Simulation summary

* NbMoPt14 (space group P4/mmm, no. 123), neutral V_{Pt} defect (site 3 of 5), 32-atom cell, chemical potentials of the pure elements: PBEsol E_form 2.1 eV
* Ga5As4Sb (space group I-4m2), neutral As vacancy (site 1 of 2), 30-atom cell, from the pure elements: HSE06 (remark: doubtful: it includes the strain energy of another functional's geometry) E_form 3.8 eV
* V3Cr5 (space group Im-3m, no. 229), neutral v_{Cr} defect (next to 8 Cr), 32-atom cell, Cr-rich growth conditions: MACE-MPA-0 (machine-learned potential) E_form 3.5 eV
* CsRbC2 (space group Pnma, no. 62), neutral V_{Cs} defect, 32-atom cell, chemical potentials of the pure elements: r2SCAN+D3(BJ)-ATM (remark: doubtful: it includes the strain energy of another functional's geometry) E_form 3.2 eV
* La2Zn5Sn (space group P21/m, no. 11), neutral La_{i} defect, 32-atom cell, chemical potentials of the pure elements: MACE-MPA-0 (machine-learned potential) E_form 0.7 eV
* Ca2Pt4Ga3Al (space group P-4m2, no. 115), neutral V_{Ca} defect, 30-atom cell, chemical potentials of the pure elements: r2SCAN E_form 3.3 eV
* Cs3CuF6 (space group P-1, no. 2), neutral V_{Cs} defect (8-fold site), 30-atom cell, chemical potentials of the pure elements: HSE06 (remark: doubtful: it includes the strain energy of another functional's geometry) E_form 6.2 eV
* Cd3ZnSSe3 (space group Pm, no. 6), neutral V_{Se} defect (site 3 of 3), 32-atom cell, chemical potentials of the pure elements: PET-OMAD-S (machine-learned potential) E_form 2.1 eV
* InAlPAs (space group P1, no. 1), neutral V_{P} defect (next to 3 Al and 1 In), 32-atom cell, chemical potentials of the pure elements: HSE06 (remark: doubtful: it includes the strain energy of another functional's geometry) E_form 4.2 eV
* Tl2SeBr6 (space group I4/m, no. 87), neutral V_{Tl} defect, 36-atom cell, chemical potentials of the pure elements: WC (remark: doubtful: it includes the strain energy of another functional's geometry) E_form 2.9 eV
* BaMg4In8 (space group C2/m), neutral N interstitial, 26-atom cell, from the pure elements: r2SCAN E_form 0.2 eV
* InGa2N2As (space group P3m1, no. 156), neutral In_{As} defect, 24-atom cell, chemical potentials of the pure elements: LDA E_form 1.3 eV
* SrBi2ZrO6 (space group R3, no. 146), neutral V_{Sr} defect, 40-atom cell, chemical potentials of the pure elements: rev-vdW-DF2 (remark: doubtful: it includes the strain energy of another functional's geometry) E_form 6.7 eV
* Ba2Pt3 (space group C2/c, no. 15), neutral V_{Pt} defect (site 1 of 2), 30-atom cell, Ba-rich growth conditions: PBEsol E_form 0.5 eV
* CaAl2As2 (space group R-3m), neutral As-on-Al antisite, 65-atom cell, from the pure elements: r2SCAN E_form 2.1 eV
* Cd4Zn2S3Te3 (space group P3m1, no. 156), neutral O_{i} defect, 36-atom cell, chemical potentials of the pure elements: SCAN (remark: doubtful: it includes the strain energy of another functional's geometry) E_form -0.3 eV
* InGaBP3 (space group Cm, no. 8), neutral V_{In} defect, 36-atom cell, chemical potentials of the pure elements: PBEsol E_form 2.5 eV
* Ag2HgSnTe4 (space group I-42m, no. 121), neutral Te_{Ag} defect, 32-atom cell, chemical potentials of the pure elements: MACE-MPA-0+D3(BJ) (machine-learned potential) E_form 0.9 eV
* GeSi3 (space group Pmm2, no. 25), neutral V_{Si} defect (next to 2 Ge and 2 Si), 32-atom cell, Ge-rich growth conditions: optB86b-vdW (remark: doubtful: it includes the strain energy of another functional's geometry) E_form 2.8 eV
* Sc4Ru3Si (space group P4/mmm, no. 123), neutral O_{i} defect, 32-atom cell, chemical potentials of the pure elements: r2SCAN+D3(BJ)-ATM E_form -3.6 eV
* CsKNiC4N4 (space group C2/c, no. 15), neutral V_{N} defect (site 1 of 2), 44-atom cell, chemical potentials of the pure elements: PBEsol E_form 3.3 eV
* Sc3Ir2Cu (space group Cmmm), neutral Ir vacancy, 24-atom cell, from the pure elements: PBEsol E_form 2.2 eV
* Ta2Ru (space group Cmcm, no. 63), neutral V_{Ta} defect (next to 6 Ru and 8 Ta), 36-atom cell, Ru-rich growth conditions: HSE06 (remark: doubtful: it includes the strain energy of another functional's geometry) E_form 1.6 eV
* Zr4GeP2 (space group P21/m), neutral Zr-on-Ge antisite, 28-atom cell, from the pure elements: HSE06 (remark: doubtful: it includes the strain energy of another functional's geometry) E_form 3.8 eV
* La3CoGaS7 (space group P63, no. 173), neutral V_{S} defect (site 3 of 3), 24-atom cell, chemical potentials of the pure elements: r2SCAN+rVV10 (remark: doubtful: it includes the strain energy of another functional's geometry) E_form 3.3 eV
* B4P2AsSb (space group R3m), neutral As vacancy, 72-atom cell, from the pure elements: r2SCAN+D3(BJ)-ATM (remark: doubtful: it includes the strain energy of another functional's geometry) E_form 5.7 eV
* Ca2Pt3NiSi4 (space group P-4m2, no. 115), neutral Ni_{Si} defect (site 1 of 3), 30-atom cell, chemical potentials of the pure elements: HSE06 (remark: doubtful: it includes the strain energy of another functional's geometry) E_form 1.1 eV
* SrCa11 (space group P4/mmm, no. 123), neutral V_{Ca} defect (site 3 of 5), 24-atom cell, Sr-rich growth conditions: PBEsol E_form 1.2 eV
* NiCu3 (space group C2/m, no. 12), neutral He_{i} defect, 32-atom cell, Cu-rich growth conditions: SCAN+rVV10 (remark: doubtful: it includes the strain energy of another functional's geometry) E_form 4.2 eV
* CsGeO6I (space group P312), neutral O vacancy, 27-atom cell, from the pure elements: r2SCAN E_form 1.6 eV
* Ta2CoAl3 (space group R-3m, no. 166), neutral V_{Co} defect, 24-atom cell, chemical potentials of the pure elements: PET-OMat-S (machine-learned potential) E_form 1.7 eV
* La3AgAl3Ge2 (space group P31m, no. 157), neutral Ge_{i} defect, 27-atom cell, chemical potentials of the pure elements: HSE06 (remark: doubtful: it includes the strain energy of another functional's geometry) E_form 0.6 eV